First-principles data

Q: What does HSE06 hybrid DFT give for Se at the C position (next to 3 Nb and 3 Ti) in TiNb₃C₂N₂ (#160) (sublattice concentration 1/8)?
A: The density of states within about 0.4 eV of the Fermi energy is 0.296 states/eV per atom.

Task: estimate the MVS result for neutral antisite Ga on the Y sublattice in Y₂IrNi₃Ga₄ (#115) (supercell size: 30 atoms).
Answer: density of states within about 0.4 eV of the Fermi energy 0.482 states/eV per atom

Q: What does HSE06 hybrid DFT give for Ca₂Pd₃Sn₂ (#160)?
A: The density of states within about 0.4 eV of the Fermi energy is 0.426 states/eV per atom.

Task: estimate the HSE06 hybrid DFT result for neutral antisite Rh on the Pt sublattice in MoRhPt (#107) (supercell size: 27 atoms).
Answer: density of states within about 0.4 eV of the Fermi energy 0.603 states/eV per atom